DFT results

According to r²SCAN+rVV10, SbF5 (I4/m) has a shear modulus of 24.6 GPa, a Young's modulus of 58.5 GPa, a Poisson ratio of 0.19, a density of 4.55 g/cm³, a hydrostatic bulk modulus of 20.9 GPa and a universal anisotropy index of 4.9.
According to r2SCAN, arsenopyrite-type RuSbS has a shear modulus of 96.9 GPa, a Young's modulus of 237 GPa, a Poisson ratio of 0.22, a density of 7.63 g/cm³, a hydrostatic bulk modulus of 143 GPa and a universal anisotropy index of 0.28. Experiment gives RuSbS (P21/c) a density of 7.76 g/cm³ (arsenopyrite type, 298 K, X-ray density).
According to r2SCAN, Y₂Ru₂Si (C2/c, No. 15) has a shear modulus of 28.2 GPa, a Young's modulus of 78.5 GPa, a Poisson ratio of 0.39, a density of 6.91 g/cm³, a hydrostatic bulk modulus of 119 GPa and a universal anisotropy index of 2.9.
According to r²SCAN+rVV10, C₄H₃N₂O₃PZn (P2₁/c, No. 14) has a shear modulus of 14.3 GPa, a Young's modulus of 37.0 GPa, a Poisson ratio of 0.30, a density of 2.53 g/cm³, a hydrostatic bulk modulus of 19.4 GPa and a universal anisotropy index of 3.7.
According to r²SCAN+U+rVV10, CsMnBr₃ (P6₃/mmc, No. 194) has a shear modulus of 8.4 GPa, a Young's modulus of 21.8 GPa, a Poisson ratio of 0.31, a density of 4.45 g/cm³, a hydrostatic bulk modulus of 18.6 GPa and a universal anisotropy index of 2.2. In the lab, it shows a density of 4.3 g/cm³ (CsNiCl3 type, 298 K, pycnometry).
According to r2SCAN, FeAu₂ (I4/mmm, No. 139) has a shear modulus of 32.0 GPa, a Young's modulus of 89.6 GPa, a Poisson ratio of 0.40, a density of 15.6 g/cm³, a hydrostatic bulk modulus of 148 GPa and a universal anisotropy index of 0.24.
At the r2SCAN level, η-W₃Co₃N shows a shear modulus of 123 GPa, a Young's modulus of 323 GPa, a Poisson ratio of 0.32, a density of 14.8 g/cm³, a hydrostatic bulk modulus of 298 GPa and a universal anisotropy index of 0.11.
At the r2SCAN level, SrP₂TeO₈ (P2₁/c, No. 14) shows a shear modulus of 43.6 GPa, a Young's modulus of 107 GPa, a Poisson ratio of 0.23, a density of 4.23 g/cm³, a hydrostatic bulk modulus of 64.0 GPa and a universal anisotropy index of 0.38.
According to r2SCAN, Cr₄Al₃ (I4/mmm, No. 139) has a shear modulus of 106 GPa, a Young's modulus of 239 GPa, a Poisson ratio of 0.13, a density of 5.07 g/cm³, a hydrostatic bulk modulus of 107 GPa and a universal anisotropy index of 0.58.
According to r²SCAN+rVV10, Rb₆Ba₄Cu₁₂Se₁₃ (Im-3, No. 204) has a shear modulus of 16.4 GPa, a Young's modulus of 43.0 GPa, a Poisson ratio of 0.31, a density of 5.40 g/cm³, a hydrostatic bulk modulus of 37.7 GPa and a universal anisotropy index of 0.20.
According to r²SCAN+rVV10, C24H24I2S2Si2 (P-1) has a shear modulus of 3.6 GPa, a Young's modulus of 9.7 GPa, a Poisson ratio of 0.35, a density of 1.84 g/cm³, a hydrostatic bulk modulus of 10.3 GPa and a universal anisotropy index of 3.8.
At the r2SCAN level, NiRu₂Al₃ (Cmmm, No. 65) shows a shear modulus of 127 GPa, a Young's modulus of 317 GPa, a Poisson ratio of 0.24, a density of 7.40 g/cm³, a hydrostatic bulk modulus of 205 GPa and a universal anisotropy index of 0.02.